DFT results

Formula	Space group	System	Method	Remark	Result
BaCr2K2O8	R-3m	electrons as charge carriers	r2SCAN + SOC	-	Seebeck coefficient at 900 K (doping 1e+18 per cm³) -839 μV/K; Seebeck coefficient at 900 K (doping 1e+19 per cm³) -641 μV/K; Seebeck coefficient at 900 K (doping 1e+20 per cm³) -443 μV/K; Seebeck coefficient at 900 K (doping 1e+21 per cm³) -244 μV/K
Nb9O25P	I-4	electrons as charge carriers	HSE06 + SOC	-	Seebeck coefficient at 300 K (doping 1e+18 per cm³) -647 μV/K; Seebeck coefficient at 300 K (doping 1e+19 per cm³) -449 μV/K; Seebeck coefficient at 300 K (doping 1e+20 per cm³) -253 μV/K; Seebeck coefficient at 300 K (doping 1e+21 per cm³) -72 μV/K
La2NiSb4	P-4m2	-	r²SCAN	-	resistivity at 300 K 39.0 μΩ cm
Ga2Rh2Sr	Fddd	-	HSE06 + SOC	-	undoped conductivity over relaxation time (a, 300 K) 0.42 ×10¹⁸ per Ω m s; undoped conductivity over relaxation time (a, 600 K) 3.0 ×10¹⁸ per Ω m s; undoped conductivity over relaxation time (a, 900 K) 10 ×10¹⁸ per Ω m s; undoped conductivity over relaxation time (b, 300 K) 0.94 ×10¹⁸ per Ω m s; undoped conductivity over relaxation time (b, 600 K) 4.6 ×10¹⁸ per Ω m s; undoped conductivity over relaxation time (b, 900 K) 12 ×10¹⁸ per Ω m s
Mn3O7Zn	R-3	-	r2SCAN+U	-	percent change of axes for 1 percent of volume (a) 0.14; percent change of axes for 1 percent of volume (c) 0.72
AsBePSi	I212121	-	r2SCAN + SOC	-	undoped Seebeck coefficient (a, 600 K) 131 μV/K; undoped Seebeck coefficient (a, 900 K) 94 μV/K; undoped Seebeck coefficient (b, 600 K) 223 μV/K; undoped Seebeck coefficient (b, 900 K) 150 μV/K; undoped Seebeck coefficient (c, 600 K) -283 μV/K; undoped Seebeck coefficient (c, 900 K) -129 μV/K
FeOF (iron(III) oxyfluoride)	Pnma	temperature: 600 K	r2SCAN+U	-	median free path (heat carriers) 7.2 nm; median speed (heat carriers) 3.1 km/s; median lifetime (heat carriers) 2.2 ps
ZnS (zinc monosulfide)	P3m1	-	r²SCAN	-	largest Pockels coefficient 2.04 pm/V; largest n3r 25.9 pm/V; largest n3r over the permittivity along the field 3.01 pm/V
zircon-type erbium vanadate	-	-	r²SCAN	-	electron Frohlich coupling 2.71; electron polaron binding 173 meV; electron polaron mass 2.1 m_e; hole Frohlich coupling 5.60; mean longitudinal polar phonon 62 meV
CaZnCo2F8	Cmmm	at 300 K	r2SCAN+U	-	frequency below which heat is carried in 100 nm grains (50%) 91 cm-1; frequency below which heat is carried in 100 nm grains (90%) 232 cm-1
ThGeO4	I41/a	at 300 K	r²SCAN	-	lattice thermal conductivity within one 100 nm grain (a) 5.4 W/(m K); lattice thermal conductivity within one 100 nm grain (b) 5.4 W/(m K); lattice thermal conductivity within one 100 nm grain (c) 4.6 W/(m K)
Al2Br8Ti	C2/c	-	r2SCAN+U+rVV10	without LO-TO splitting	top optical phonon 439 cm⁻¹
B2CdO5Sr	C2/c	temperature: 300 K	r²SCAN	-	lattice thermal conductivity 2.2 W/(m K); isotopically pure lattice thermal conductivity 2.2 W/(m K); lattice thermal conductivity in 100 nm grains 1.7 W/(m K); lattice thermal diffusivity 0.96 mm²/s; isochoric heat capacity 2.30 MJ/(m³ K); heat capacity weighted anharmonic linewidth percent of frequency 3.2
CuAl2AsSe2	I-4m2	-	r²SCAN	signs depend on the cell's orientation	piezoelectric strain coefficient (d15) 0.2 pC/N; piezoelectric strain coefficient (d31) 0.2 pC/N
La6Mg23As	Fm-3m	-	r²SCAN	-	resistivity at 300 K 110.0 μΩ cm
VOBr (vanadium(III) oxide bromide)	Pmmn	temperature: 300 K	r2SCAN+U+rVV10	-	lattice thermal conductivity (a) 14 W/(m K); lattice thermal conductivity (b) 16 W/(m K); lattice thermal conductivity (c) 1.3 W/(m K)